Computed values

Compound & Space group & Case & Theory & Remark & Result \\
\hline
gas-phase reaction Rh(allyl)(chd) → Rh(allyl) + chd & - & chd: 1,3-cyclohexadiene & a collision-limit estimate on CCSD(T)//PBE0-D3(BJ) & not checked against measurements & log10 of an upper bound on the high-pressure rate constant in s⁻¹ (200 °C) -7.9; log10 of an upper bound on the high-pressure rate constant in s⁻¹ (300 °C) -3.1; log10 of an upper bound on the high-pressure rate constant in s⁻¹ (400 °C) 0.3 \\
indium zinc oxide (amorphous, 1 In per 2 Zn) & - & O atom (bonded to 1 In and 3 Zn; 3.57 Å from the defect) at interstitial H (charge -1; as H on metal; nearest metals Zn at 1.6 Å, Zn at 1.8 Å, Zn at 2.3 Å, Zn at 3.1 Å and In at 3.3 Å) & LAK on r2SCAN geometries & such values missed their lab check; a learned potential made the glass; usually not the lowest form at this charge; includes a lasting rearrangement of the glass; the sign means little, as η is near 1 & quadrupole coupling C_Q of ¹⁷O 2.07 MHz \\
clean α-Al$_{2}$O$_{3}$(0001) & - & P atom (bonded to 3 O of the surface) of reacted PCl3 (split into P (on O) and 3 × Cl (on Al)), at a coverage of 0.73/nm² & PBEsol ΔSCF on r2SCAN+rVV10 geometries & not checked against measurements; other products may be lower & core-level P 2p3/2 binding-energy shift (relative to P bonded to 3 Cl in gaseous PCl3) -1.64 eV \\
Si & #227 & Na interstitial at the (111) CTB, q = +1 & r2SCAN (VASP) & not checked against measurements & segregation energy (on the lowest site in the fault, negative if bound) -0.722 eV \\
BeO & #186 & (0001) I2 intrinsic stacking fault, ε$_{xx}$ = ε$_{yy}$ = +2%, with x and y in the plane & LDA on r2SCAN geometries & not checked against measurements & fault energy 92.0 mJ/m² \\
a regular Si-O bond near the interface of nitrided SiO2 on 4H-SiC(11-20) & - & 0.7 Å into the amorphous SiO2 from interface 1, total charge 0, reaction: Si-O + H2 → Si-H + H-O & r2SCAN+rVV10 + transition-state theory with a kT/h prefactor & one path at one site in one model; not checked against measurements & log10 of the zero-point-corrected forward rate per second (at 125 °C) -18.4; log10 of the zero-point-corrected forward rate per second (at 400 °C) -5.4; log10 of the zero-point-corrected reverse rate per second (at 125 °C) 7.6; log10 of the zero-point-corrected reverse rate per second (at 400 °C) 10.0 \\
gaseous AlHBr⁺ & - & singlet, cation of: bromohydridoaluminium & ωB97X-D3(BJ) & - & Al-H distance 1.544 Å; Al-Br distance 2.140 Å; Br-Al-H angle 180 degrees \\
monoclinic ZrO$_{2}$ & - & $\mathrm{Mg_{i}}$ & r2SCAN with HSE06 band edges + a polaron self-interaction correction & a lower state may be missing; the host's gap may be too narrow; the carriers probably lie mostly on the host's atoms & transition level above valence band (+2/+1) 4.39 eV; transition level below conduction band (+2/+1) 0.82 eV \\
beta-MoSi$_{2}$ & #180 & $\mathrm{Cl_{Si}}$ & r2SCAN with HSE06 band edges & an unsure finite-size correction; a charge may not be stable; a less sure level; this method missed its lab check & transition level above valence band (-1/-3) 0.37 eV; transition level below conduction band (-1/-3) 0.16 eV \\
amorphous SiO$_{2}$ surface with OH at an areal density of 4.1 nm⁻² & - & N atom (in C4H12N2Sn; bonded to 2 C and Sn; accepting an H bond from O) of the adsorbed product of the step O-H* + O-Sn(NMe2)3* → (O)2Sn(NMe2)2* + HNMe2 (earlier: Sn(NMe2)4 binds at O-H and loses NMe2 as HNMe2), at a coverage of 0.69/nm² & HSE06 ΔSCF on r2SCAN+rVV10 geometries & not checked against measurements; one small patch, and a learned potential made the glass; the surface is metastable, as it has a lower form; the product may have lower forms & core-level N 1s binding-energy shift (relative to N bonded to 2 C and Sn in gaseous Sn(NMe2)4) 1.56 eV \\
amorphous 2:1:1 indium-gallium-zinc oxide & - & O atom (bonded to 3 In and 1 Ga; 3.29 Å from the defect) at an O vacancy holding two H (charge +2; as one H on metal and a hydroxyl; the missing O was bonded to 3 In and 1 Zn; nearest metals Zn at 1.8 Å, In at 2.1 Å, In at 2.4 Å, In at 2.4 Å and Ga at 3.8 Å) & r2SCAN & not checked against measurements; a learned potential made the glass; without the cell's charged background, about 0.2 eV higher per unit of positive charge; with the core hole its sign may differ & initial-state O 1s binding-energy shift (relative to its element's mean in the defect-free film) -0.43 eV; initial-state O 1s binding-energy shift (relative to the same atom without the defect) 0.17 eV \\
decomposition of MoNI$_{3}$* to MoI$_{3}$* + N* on the Mo/N-terminated (001) surface of β-Mo$_{2}$N & - & - & harmonic transition-state theory on r2SCAN+rVV10//rev-vdW-DF2 & the same calculation in rev-vdW-DF2 missed its lab check on barriers; the barrier may be far too high, as the path may not begin at the reactant's lowest pose; only an estimate, as no saddle converged & log10 of the backward rate constant in s⁻¹ (300 °C, per site at unit coverages) 8.1 \\
potassium interstitial in amorphous AlN & - & total cell charge +1, mean over cells of the lowest-energy site & r2SCAN & a learned potential made the glass & Bader charge of K 0.73 e; net spin moment 0 μB \\
a-HfO$_{2}$ slab with 6.7 surface OH per nm² & - & reaction O-H* + MoCl5 → O-MoCl4* + HCl at a full inhibitor layer of 3-hexyne (bound by hexyne + H* → C6H11*; 2.5 per nm²), 1.19 nm² periodic slab model & r2SCAN+rVV10 & not checked against measurements; an unconfirmed saddle; one patch of a glass that a learned potential made; the adsorbed precursor is ionized, so this holds only at about one per cell & activation barrier (from the adsorbed state) 0.93 eV \\
clean TiN(100) surface with an adsorbed Co_3 cluster & - & most favorable adsorption geometry found, cluster unreacted with the surface & RPBE & the same calculation in r2SCAN+rVV10 missed its lab check & binding energy per atom against isolated adatoms (positive if bound) 0.78 eV; energy to detach one atom as an isolated adatom 1.06 eV; energy per atom relative to the bulk metal 1.72 eV; binding energy per atom against free atoms (positive if bound) 2.63 eV \\
bare W(110) & - & reaction MoCp2H2 → C10H11Mo* + H* (by C-H scission; MoCp2H2 = bis(cyclopentadienyl)dihydridomolybdenum) at a full inhibitor layer of acetic acid (bound by AcOH → C2H3O2* + ½ H2; 7.4 per nm²), less one molecule per cell,, 1.48 nm² cell & r2SCAN+rVV10 & not checked against measurements; a product has no bond to the surface, and might desorb & reaction energy (from the separated reactants to the adsorbed products) 1.21 eV \\
the aqueous cleavage of the Si-C bond of SiF3-CH3 (a cluster model of a low-k organosilicate) by F⁻ with NH4⁺ & - & 3 further explicit waters, etchant at 1 mol/L, its parts already together, associative path & ωB97M-V/SMD//B3LYP-D4 & this method missed its lab check & electronic energy of the product complex relative to the separated reactants -157.8 kJ/mol \\
isolated system of one neutral bromine atom and one neutral indium atom & - & pair energy minus the sum of the isolated-atom energies, lowest state found & scalar-relativistic MP2 & not checked against measurements & interaction energy (1.6 Å apart) 13.21 eV; interaction energy (1.8 Å apart) 3.244 eV; interaction energy (2 Å apart) -1.371 eV; interaction energy (2.2 Å apart) -3.371 eV \\
Ni3Sn-type Rh$_{3}$Mo & - & (0001) surface orientation, [11$\bar{2}$0] transport direction, no grain boundaries, purely diffuse surface scattering & r2SCAN + a Boltzmann size-effect model & not checked against measurements; its bulk resistivity comes from a calculation that missed its lab check & thin-film resistivity at 295 K (5 nm thick) 27.7 μΩ cm; thin-film resistivity at 295 K (10 nm thick) 23.9 μΩ cm; thin-film resistivity at 295 K (20 nm thick) 21.8 μΩ cm \\
anatase TiO2 with 1 La for Ti and 1 V for Ti in 8 formula units & - & lowest arrangement found, stress-free, space group Cm, the ideal anatase cell's axes a ≤ b & r2SCAN+rVV10 & not checked against measurements; functionals give different space groups; includes local shifts around the defects & mean polar displacement of Ti along a 0.062 Å; mean polar displacement of Ti along b 0.000 Å; mean polar displacement of Ti along c 0.054 Å \\
gaseous Rh(CO)4 & - & name: tetracarbonylrhodium & ωB97M-V//ωB97X-D3(BJ) & not checked against measurements & vertical ionization energy 7.34 eV; adiabatic ionization energy 6.41 eV; vertical electron affinity 1.89 eV; adiabatic electron affinity 2.56 eV; anion vertical detachment energy 3.34 eV \\
atomic F adsorbed on GaN(0001), with three Cl for every four top Ga atoms & - & coverage 0.95 per nm², reacted: on 1 Ga, Cl came loose from the slab, and in the surface 5 Ga-Cl bonds opened and 3 Ga-Cl bonds formed & RPBE-D3//r2SCAN+rVV10 & not checked against measurements; the slab has an unscreened polarization field; other products may be lower & reactive adsorption energy from the gas (negative if exothermic) -2.58 eV \\
amorphous InGaZnO4 (cooled at 3 K/ps) & - & Ga atom (bonded to 4 O; 3.77 Å from the defect) at an O vacancy (charge 0; the missing O was bonded to 1 In, 1 Ga and 2 Zn; nearest metals In at 1.5 Å, Ga at 1.8 Å, Zn at 2.2 Å, Zn at 2.7 Å and Ga at 3.5 Å) & r2SCAN & such values missed their lab check; a learned potential made the glass; includes a lasting rearrangement of the glass & quadrupole coupling C_Q of ⁷¹Ga 15.8 MHz; field-gradient asymmetry η 0.16 \\
amorphous 2:3:1 indium-gallium-zinc oxide & - & O atom (bonded to 3 Ga; 2.63 Å from the defect) at an O vacancy holding two H (charge 0; as two H on metals; the missing O was bonded to 1 In and 2 Ga; nearest metals Ga at 1.8 Å, In at 2.1 Å, Ga at 2.5 Å, Zn at 3.3 Å and Ga at 3.4 Å) & r2SCAN & not checked against measurements; a learned potential made the glass; with the core hole its sign may differ & initial-state O 1s binding-energy shift (relative to its element's mean in the defect-free film) -0.71 eV; initial-state O 1s binding-energy shift (relative to the same atom without the defect) 0.02 eV \\